Calculated properties

[r2SCAN+rVV10] Be1 Hg1 Te4 Zn2 [I-42m, tetragonal]: mean atomic volume = 28.0 Å³/atom
[r²SCAN] Na1 O8 P2 Sb1 [C2/m, monoclinic]: bulk modulus = 41 GPa
[r²SCAN] LaCo9Ge4 [I4/mcm], (001) surface: WF = 3.23 eV
[r²SCAN] Hf2 Lu1 N8 Ta4 [Cmcm, orthorhombic]: calculated band gap = 0.00 eV
[r²SCAN] ordered In0.5Ga0.5Te [Cm, monoclinic]: E_f = -0.45 eV atom⁻¹
[r²SCAN] Cs2 Mg2 O12 Pt1 Sb2 Ti1 [P312, trigonal]: shear modulus = 25 GPa, tensile modulus = 66 GPa
[r2SCAN+rVV10] Co2 Hf1 Mo1 Si2 [P21/m, monoclinic] (remark: the magnetic order is undecided): maximum local magnetic moment = 0.35 Bohr magnetons, volume magnetization μ0M = 0.00 T, absolute value of the spin polarization at EF = 0.00 %, energy change from FM to the most stable non-FM ordering = -1 meV per magnetic atom
[r²SCAN] (1 0 1) B2 Co1 Ni1 surface [P21/m, monoclinic], ISPIN = 1: surface energy σ = 2.36 J/m^2
[r²SCAN] (3 1 0) As1 In3 Se3 surface [Cm, monoclinic]: surface energy σ = 0.45 J/m^2
[r²SCAN] Ca1 N2 Th1 [R-3m, rhombohedral]: mean atomic volume = 16.8 Å³/atom
[r2SCAN+rVV10] Co3 Cu1 Ga4 [R3, rhombohedral]: E_f = -0.13 eV atom⁻¹
[r2SCAN+rVV10] ordered CuSe0.25S0.75 [P4mm, tetragonal]: mass density = 5.11 g/cc, energy relative to the most stable decomposition products = 151 meV per atom, crystal binding energy relative to isolated atoms = 3.67 eV atom⁻¹, total density of states (TDOS) at EF = 0.77 per eV per atom